{"compound": "amorphous In-Ga oxide (In:Ga = 1:5)", "system": "Ga atom (bonded to 4 O; 2.66 Å from the defect) at an O vacancy (charge +2; the missing O was bonded to 1 In and 2 Ga; nearest metals In at 1.9 Å, Ga at 2.0 Å, Ga at 2.6 Å, Ga at 2.7 Å and In at 3.3 Å)", "method": "r2SCAN", "remark": "such values missed their lab check; a learned potential made the glass; includes a lasting rearrangement of the glass", "⁷¹Ga quadrupolar coupling constant C_Q [MHz]": 11.7, "electric field gradient asymmetry parameter": 0.42}
{"compound": "3C-silicon carbide", "system": "B_C-B_Si associate, 3C polytype, charge -1, spin 1/2, about C3v symmetry, nucleus: C with 4 Si at 1.88 to 1.92 Å, 3.15 Å from the atom with the most spin, mean of 3 alike", "method": "HSE06", "¹³C hyperfine A-tensor eigenvalue closest to zero [MHz]": 8.71, "A(¹³C) principal value (second largest in magnitude) [MHz]": 8.80, "¹³C hyperfine principal value A_zz (largest in magnitude) [MHz]": 17.9, "core contribution to A_iso(¹³C) [MHz]": -3.12}
{"compound": "amorphous ternary oxide containing gallium and zinc in a mole ratio of 1 to 2", "system": "Zn atom (neighbours O at 1.90 and 1.93 Å; nearest metal Zn at 2.59 Å; 2.83 Å from the defect) at an O vacancy holding one H (charge 0; as H on metal; the missing O was bonded to 1 Ga and 3 Zn; nearest metals Ga at 2.0 Å, Zn at 2.0 Å, Zn at 2.5 Å, Zn at 2.5 Å and Zn at 2.8 Å)", "method": "r2SCAN", "remark": "a learned potential made the glass; this form is never the stable one in HSE06", "l = 0 component of the spin population in the atom's PAW augmentation sphere [electrons]": 0.078, "p-projected spin density integrated over the atomic PAW sphere [electrons]": 0.057, "d-orbital spin population in the atom's PAW sphere [electrons]": 0.008}
{"compound": "the gas-phase dissociative ionization e⁻ + Hf(OMe)4(SMe2) → Hf(OMe)4 + Me2S⁺ + 2 e⁻", "method": "ωB97M-V//ωB97X-D3(BJ)", "remark": "not checked against measurements", "0 K thermochemical limit for the reaction [eV]": 8.99}
{"compound": "amorphous Ru60Al15C25", "system": "melt-quenched, atoms at rest", "method": "PBEsol + Kubo-Greenwood", "remark": "the same calculation in r2SCAN missed its lab check on glasses; some light atoms bonded to each other; not fully relaxed; a learned potential made the glass", "residual resistivity ρ_0 [μΩ-cm]": 167}
{"compound": "amorphous In-Ga oxide (In:Ga = 3:1)", "system": "In atom (with a share of the trapped electrons; neighbours O at 2.06, 2.12, 2.18 and 2.38 Å; nearest metal In at 2.71 Å; 3.91 Å from the defect) at interstitial H (charge -1; as a hydroxyl; nearest metals In at 2.4 Å, Ga at 2.6 Å, In at 2.6 Å, In at 2.7 Å and In at 2.8 Å)", "method": "LAK on r2SCAN geometries", "remark": "such values missed their lab check, which had only other elements; a learned potential made the glass; it may ionize in a larger cell; metals trap two of the electrons, and in HSE06 such forms are almost never as stable as charge +1", "quadrupole coupling constant C_Q of ¹¹⁵In [MHz]": -274, "electric field gradient asymmetry parameter": 0.34}
{"compound": "H-MoTe₂ monolayer on polar monolayer Ga₂Te₃ with the α-In₂Se₃ structure", "system": "2×2 on √3×√3 cells, rotated by 30°, the polar layer strained to fit, the polar layer's dipole towards H-MoTe2, which lies on its fourfold side", "method": "HSE06-D3(BJ) on r2SCAN+rVV10 geometries", "remark": "not checked against measurements", "ΔV (vacuum above minus vacuum below) [V]": 0.881}
{"compound": "prereaction complex for the insertion SiH₂Cl₂(g) + GeH₂(g) → GeH₃SiHCl₂(g)", "system": "singlet state", "method": "PW6B95-D3(BJ)//ωB97X-D3(BJ)", "remark": "not checked against measurements", "ΔH(298 K) relative to separated reactants [kJ mol⁻¹]": -39.3}
{"compound": "monoclinic HfO2", "space_group": "P21/c", "system": "Tc on Hf's site, charge -1, spin 1, about C1 symmetry, nucleus: O with 1 Tc at 2.00 Å and 2 Hf at 2.04 to 2.07 Å, 2.0 Å from the atom with the most spin", "method": "HSE06", "¹⁷O HFC principal value A_ii (lowest in magnitude) [MHz]": -0.68, "¹⁷O principal hyperfine coupling constant (middle by magnitude) [MHz]": 4.98, "largest-magnitude principal value of the ¹⁷O hyperfine tensor [MHz]": -7.91, "core spin-polarisation contribution to A_iso(¹⁷O) [MHz]": 2.65}
{"compound": "OH/NH-terminated β-Si₃N₄(0001) (6.0 OH/nm², 6.0 NH/nm²)", "system": "etch step (*N)2(*NH)SiF + HF(g) → (*N)(*NH)SiF2 + *NH (HF breaking the Si-N back bond (to *N), with a neighbouring group of the surface as the proton's relay), 1.50 nm² slab model", "method": "r2SCAN+rVV10", "remark": "not checked against measurements; the surface is metastable, as it has a lower form", "reactant adsorption energy (negative if bound) [eV]": -0.63, "product energy minus the sum of the isolated reactant energies [eV]": 0.10, "reaction energy from separated reactants to product at the most favorable site found [eV]": -0.28}
{"compound": "Al₂O₃(0001) (α phase, clean surface)", "system": "Cl atom (in BCl2; bonded to B) of the adsorbed product of the step BCl3 → BCl2* + Cl*, 0.73 nm⁻² coverage", "method": "r2SCAN ΔSCF on r2SCAN+rVV10 geometries", "remark": "not checked against measurements; the product may have lower forms", "chemical shift ΔE_b of the chlorine 2p3/2 binding energy relative to chlorine bonded to boron in BCl₃ vapour [eV]": -0.08, "initial-state component of the Cl 2p3/2 binding energy shift with respect to Cl bound to B in gaseous BCl₃ [eV]": 1.01, "Cl 2p3/2 core-level shift minus its initial-state part, relative to Cl bonded to B in gas-phase BCl₃ [eV]": -1.09}
{"compound": "bare monoclinic ZrO2(-111)", "system": "C atom (in C3H9Si; bonded to 3 H and Si; one of 3 alike) of reacted SiMe3F (split into C3H9Si (on O) and F (on Zr)), coverage 0.75 per nm²", "method": "PBEsol ΔSCF on r2SCAN+rVV10 geometries", "remark": "its lab check passed, but had no case like this; other products may be lower", "C 1s binding energy (referenced to the vacuum level of the adsorbate-free surface, calibrated to one measured line) [eV]": 289.20}
{"compound": "amorphous ternary oxide containing gallium and zinc in a mole ratio of 5 to 1", "system": "Ga atom (with a share of the trapped electrons; neighbours O at 1.92, 1.92, 1.93 and 2.33 Å; nearest metal Ga at 2.41 Å; 1.76 Å from the defect) at an O vacancy (charge 0; the missing O was bonded to 3 Ga and 1 Zn; nearest metals Ga at 1.4 Å, Ga at 1.8 Å, Zn at 2.6 Å, Ga at 2.8 Å and Ga at 3.5 Å)", "method": "LAK ΔSCF on r2SCAN geometries", "remark": "not checked against measurements; a learned potential made the glass; includes a lasting rearrangement of the glass", "Ga 2p core-level binding energy shift relative to the Ga average in the defect-free film [eV]": -0.71}
{"compound": "the aqueous conversion of [MoO(C2O4)(OH)(H2O)2] (distorted octahedral, doublet, ligand bound by 2 carboxyl O) to [MoO(C2HO4)(OH)2(H2O)2] (octahedral, doublet, ligand bound by 1 carboxyl O, protonated at carboxyl O)", "system": "balanced by liquid water; ligand, in any protonation state: oxalate", "method": "LC-ωPBE-D3(BJ)/SMD//B3LYP-D4 with no outer waters", "remark": "not checked against measurements", "standard Gibbs energy difference (products − reactants) at 25 °C [kJ mol⁻¹]": 31.7}
{"compound": "wurtzite gallium nitride", "system": "Mn_Ga-Sc_Ga associate, charge +1, spin 3/2, about Cs symmetry, nucleus: Ga with 4 N at 1.93 to 1.97 Å, 3.19 Å from the atom with the most spin, mean of 2 alike", "method": "DD-PBE0 on HSE06 geometries", "e²qQ/h for ⁶⁹Ga [MHz]": 13.3, "local spin population from Voronoi analysis [electrons]": 0.013}
{"compound": "amorphous In-Zn oxide (In:Zn = 1:3)", "system": "O atom (bonded to 1 In and 3 Zn; 2.73 Å from the defect) at an O vacancy holding two H (charge 0; as two H on metals; the missing O was bonded to 1 In and 3 Zn; nearest metals In at 2.0 Å, Zn at 2.1 Å, Zn at 2.1 Å, Zn at 2.3 Å and In at 3.3 Å)", "method": "r2SCAN", "remark": "not checked against measurements; a learned potential made the glass; with the core hole its sign may differ", "ΔE_B(O 1s, initial state) with respect to the pristine-film O average [eV]": 0.03, "initial-state ΔBE(O 1s) vs. the same atom without the defect [eV]": -0.40}
{"compound": "rutile tin dioxide", "system": "point defect Mn_Sn, charge -1, spin 2, about C2h symmetry, nucleus: Sn with 6 O at 2.06 to 2.10 Å, 3.66 Å from the atom with the most spin, mean of 2 alike", "method": "HSE06", "remark": "the isotropic part lacks core polarization", "Fermi contact term of the ¹¹⁹Sn hyperfine interaction [MHz]": -19.3, "¹¹⁹Sn dipolar hyperfine coupling T (A∥ = a_iso + 2T) [MHz]": -0.79}
{"compound": "antipolar o-Hf₀.₅Zr₀.₅O₂ (Pbca) with Ti substituted at 12.5% of the cation sites", "system": "coherent with the (001) plane of the polar phase at -2% biaxial strain, in its own most stable orientation, one SQS supercell (Hf₁₄Zr₁₄Ti₄O₆₄)", "method": "HSE06 on r2SCAN+rVV10 geometries", "remark": "not checked against measurements", "top of the occupied states relative to that of the polar orthorhombic Pca2_1 film, anion-aligned [eV]": -0.12, "ΔE_CBM vs polar Pca21 film (anion alignment) [eV]": -0.20}
{"compound": "gas-phase ion-pair formation e⁻ + LaCp2Br → LaCp2⁺ + Br⁻ + e⁻", "method": "r2SCAN-D4//ωB97X-D3(BJ)", "remark": "not checked against measurements", "0 K thermochemical limit for the reaction [eV]": 6.10}
{"compound": "Si(110), with one F on each top Si atom", "system": "etch step (*Si)(*SiF)SiF2 + F2(g) → (*Si)SiF3 + *SiF2 (F2 breaking the Si-Si chain bond; once the site has reacted with 1 F2), 1.25 nm² cell", "method": "RPBE//r2SCAN+rVV10", "remark": "r2SCAN+rVV10 missed its lab check on barriers; a ligand bridges two atoms, which the equation doesn't show; a lower path may exist; for an etchant aimed at that atom, though a free one may go elsewhere; the molecule's second half may instead land elsewhere or escape", "E_a (reverse) [eV]": 5.95}
{"compound": "InGaZnO₄ in the amorphous phase", "system": "Zn atom (with a share of the trapped electrons; neighbours O at 2.03, 2.04 and 2.07 Å; nearest metal In at 2.64 Å; 5.49 Å from the defect) at interstitial H (charge -1; as a hydroxyl; nearest metals Ga at 2.6 Å, Ga at 2.7 Å, In at 2.9 Å, Ga at 3.0 Å and Ga at 3.4 Å)", "method": "LAK ΔSCF on r2SCAN geometries", "remark": "not checked against measurements; a learned potential made the glass; metals trap two of the electrons, and in HSE06 such forms are almost never as stable as charge +1; includes a lasting rearrangement of the glass; without the cell's charged background, about 0.2 eV higher per unit of positive charge", "Zn 2p core-level binding energy shift relative to the Zn average in the defect-free film [eV]": 0.35}
{"compound": "homogeneous gas-phase protolytic reaction between TaCl₅ and CH₃CH₂OH producing Ta(CH₃CH₂O)Cl₄ and HCl", "method": "PW6B95-D3(BJ)//ωB97X-D3(BJ)", "remark": "the same calculation in ωB97M-V missed its lab check on activation energies", "298 K activation enthalpy for the singlet channel measured from the separated-reactant asymptote [kJ mol⁻¹]": -12.6}
{"compound": "In-Ga-Zn oxide (amorphous, 1:1:2 metal atomic ratio)", "system": "O atom (of a hydroxyl; neighbours Zn at 2.04 Å (which has 4 O), Zn at 2.07 Å (4 O), In at 2.36 Å (5 O); H at 0.966 Å; 0.97 Å from the defect) at an O vacancy holding two H (charge +2; as one H on metal and a hydroxyl; the missing O was bonded to 1 In, 1 Ga and 2 Zn; nearest metals Zn at 2.0 Å, Zn at 2.0 Å, In at 2.2 Å, Ga at 2.4 Å and Zn at 3.4 Å)", "method": "HSE06 on r2SCAN geometries", "remark": "such values missed their lab check; a learned potential made the glass", "¹⁷O quadrupolar coupling constant C_Q [MHz]": -6.78, "electric field gradient asymmetry parameter": 0.25}
{"compound": "tetragonal SrTiO3", "space_group": "I4/mcm", "system": "Rh on Ti's site, charge 0, spin 1/2, about C1 symmetry, nucleus: Sr with 12 O at 2.64 to 2.88 Å, 3.36 Å from the atom with the most spin", "method": "DD-PBE0 on HSE06 geometries", "remark": "some of the distortion may be the host's own; the isotropic part lacks core polarization", "isotropic HFC of ⁸⁷Sr [MHz]": -0.61, "axial hyperfine constant b(⁸⁷Sr) (with A∥ = a + 2b) [MHz]": -0.21}